Simulation summary

compound, space group, functional, result
orthorhombic In2SnO5, No. 63, r2SCAN, average phonon frequency of the In atoms 176 1/cm; average phonon frequency of the Sn atoms 210 1/cm; average phonon frequency of the O atoms 434 1/cm
orthorhombic AgScSnS4, No. 74, r2SCAN, average phonon frequency of the Ag atoms 79 1/cm; average phonon frequency of the Sc atoms 195 1/cm; average phonon frequency of the Sn atoms 128 1/cm; average phonon frequency of the S atoms 243 1/cm
BaAlGeH, P3m1, r2SCAN, average phonon frequency of the Ba atoms 90 1/cm; average phonon frequency of the Al atoms 270 1/cm; average phonon frequency of the Ge atoms 145 1/cm; average phonon frequency of the H atoms 1018 1/cm
hexagonal Ca5Cr3O12Cl, No. 173, r2SCAN+U, average phonon frequency of the Ca atoms 202 1/cm; average phonon frequency of the Cr atoms 379 1/cm; average phonon frequency of the Cl atoms 161 1/cm; average phonon frequency of the O atoms 415 1/cm
BaZn(CN2)2, Pbca, r2SCAN, average phonon frequency of the Ba atoms 93 1/cm; average phonon frequency of the Zn atoms 175 1/cm; average phonon frequency of the C atoms 857 1/cm; average phonon frequency of the N atoms 568 1/cm
monoclinic KGdP4O12, No. 15, r2SCAN, average phonon frequency of the K atoms 100 1/cm; average phonon frequency of the Gd atoms 134 1/cm; average phonon frequency of the P atoms 641 1/cm; average phonon frequency of the O atoms 526 1/cm
monoclinic Cs2SiSe4, No. 12, r2SCAN+rVV10, average phonon frequency of the Cs atoms 55 1/cm; average phonon frequency of the Si atoms 372 1/cm; average phonon frequency of the Se atoms 128 1/cm
tetragonal cesium uranate (Cs2UO4), No. 139, r2SCAN, average phonon frequency of the Cs atoms 71 1/cm; average phonon frequency of the U atoms 161 1/cm; average phonon frequency of the O atoms 333 1/cm
SnGe, F-43m, r2SCAN, DOS-weighted average phonon frequency ω_av 152 1/cm; Debye temperature Θ_D based on the mean phonon frequency ⟨ω⟩ 291 K; largest frequency gap in the phonon band structure 11 1/cm; vibrational energy at 0 K 28.2 meV/atom; constant-volume specific heat capacity at 298 K 0.247 J/g·K
L21 ScAu2In, -, r2SCAN, average phonon frequency of the Sc atoms 183 1/cm; average phonon frequency of the Au atoms 60 1/cm; average phonon frequency of the In atoms 110 1/cm
tetragonal RbLaSe4, No. 125, r2SCAN+rVV10, average phonon frequency of the Rb atoms 74 1/cm; average phonon frequency of the La atoms 114 1/cm; average phonon frequency of the Se atoms 129 1/cm
trigonal CaTaAsO6, No. 163, r2SCAN, average phonon frequency of the Ca atoms 198 1/cm; average phonon frequency of the Ta atoms 167 1/cm; average phonon frequency of the As atoms 305 1/cm; average phonon frequency of the O atoms 478 1/cm
HgCd2Te3, Cc, r2SCAN+rVV10, average phonon frequency of the Hg atoms 59 1/cm; average phonon frequency of the Cd atoms 94 1/cm; average phonon frequency of the Te atoms 108 1/cm
Ga2CrS4, P-1, r2SCAN+rVV10, average phonon frequency of the Ga atoms 176 1/cm; average phonon frequency of the Cr atoms 178 1/cm; average phonon frequency of the S atoms 256 1/cm
rhombohedral ZnMnCr2O6, No. 146, r2SCAN+U, average phonon frequency of the Zn atoms 179 1/cm; average phonon frequency of the Mn atoms 344 1/cm; average phonon frequency of the Cr atoms 319 1/cm; average phonon frequency of the O atoms 480 1/cm
orthorhombic K2ZnSi2O6, No. 20, r2SCAN, average phonon frequency of the K atoms 120 1/cm; average phonon frequency of the Zn atoms 195 1/cm; average phonon frequency of the Si atoms 587 1/cm; average phonon frequency of the O atoms 488 1/cm
Ca3Pd2, R-3, r2SCAN, average phonon frequency of the Ca atoms 151 1/cm; average phonon frequency of the Pd atoms 81 1/cm
rhombohedral zinc hexafluorozirconate (ZnZrF6), No. 148, r2SCAN, average phonon frequency of the Zn atoms 192 1/cm; average phonon frequency of the Zr atoms 242 1/cm; average phonon frequency of the F atoms 279 1/cm
LaCuO3, Pbcm, r2SCAN, average phonon frequency of the La atoms 137 1/cm; average phonon frequency of the Cu atoms 276 1/cm; average phonon frequency of the O atoms 411 1/cm
tetragonal CoCrSbO6, No. 102, r2SCAN+U, average phonon frequency of the Co atoms 327 1/cm; average phonon frequency of the Cr atoms 335 1/cm; average phonon frequency of the Sb atoms 231 1/cm; average phonon frequency of the O atoms 493 1/cm
monoclinic SmZrF7, No. 4, r2SCAN, average phonon frequency of the Sm atoms 153 1/cm; average phonon frequency of the Zr atoms 249 1/cm; average phonon frequency of the F atoms 273 1/cm
tetragonal RbInS2, No. 140, r2SCAN+rVV10, average phonon frequency of the Rb atoms 84 1/cm; average phonon frequency of the In atoms 126 1/cm; average phonon frequency of the S atoms 223 1/cm
α-molybdenum disilicide, -, r2SCAN, average phonon frequency of the Mo atoms 236 1/cm; average phonon frequency of the Si atoms 323 1/cm
rhombohedral Mn3PS8, No. 166, r2SCAN+rVV10, DOS-weighted average phonon frequency ω_av 263 1/cm; Debye temperature Θ_D based on the mean phonon frequency ⟨ω⟩ 505 K; largest frequency gap in the phonon band structure 0 1/cm; vibrational energy at 0 K 48.9 meV/atom; constant-volume specific heat capacity at 298 K 0.574 J/g·K
orthorhombic La3OsO7, No. 63, r2SCAN, average phonon frequency of the La atoms 133 1/cm; average phonon frequency of the Os atoms 187 1/cm; average phonon frequency of the O atoms 383 1/cm
cubic Ta3Sn, No. 223, r2SCAN, average phonon frequency of the Ta atoms 116 1/cm; average phonon frequency of the Sn atoms 159 1/cm
orthorhombic SrBiO2I, No. 63, r2SCAN, average phonon frequency of the Sr atoms 129 1/cm; average phonon frequency of the Bi atoms 113 1/cm; average phonon frequency of the O atoms 376 1/cm; average phonon frequency of the I atoms 66 1/cm
tetragonal BaNi2Sn2O7, No. 139, r2SCAN+U, average phonon frequency of the Ba atoms 103 1/cm; average phonon frequency of the Ni atoms 225 1/cm; average phonon frequency of the Sn atoms 219 1/cm; average phonon frequency of the O atoms 411 1/cm
Ag3CuF7, Cm, r2SCAN, DOS-weighted average phonon frequency ω_av 210 1/cm; Debye temperature Θ_D based on the mean phonon frequency ⟨ω⟩ 402 K; largest frequency gap in the phonon band structure 13 1/cm; vibrational energy at 0 K 39.0 meV/atom; constant-volume specific heat capacity at 298 K 0.474 J/g·K
tetragonal CsIn3, No. 119, r2SCAN, average phonon frequency of the Cs atoms 47 1/cm; average phonon frequency of the In atoms 92 1/cm
Ba3Sb2O6, P-1, r2SCAN, average phonon frequency of the Ba atoms 95 1/cm; average phonon frequency of the Sb atoms 169 1/cm; average phonon frequency of the O atoms 344 1/cm
monoclinic Ti4GeSi3, No. 11, r2SCAN, average phonon frequency of the Ti atoms 244 1/cm; average phonon frequency of the Ge atoms 202 1/cm; average phonon frequency of the Si atoms 338 1/cm